Computed values

RuO3* → RuO2* + O* on Ru(10-11) by harmonic transition-state theory on RPBE//rev-vdW-DF2 -> decadic logarithm of the forward rate coefficient in s⁻¹ at 200 °C 13.0, decadic logarithm of the forward rate coefficient in s⁻¹ at 300 °C 13.1, decadic logarithm of the forward rate coefficient in s⁻¹ at 400 °C 13.1, log10 of the reverse rate constant in s⁻¹ at 300 °C, per site at unit coverages 1.4, base-10 logarithm of the reactive sticking coefficient at 300 °C 0.0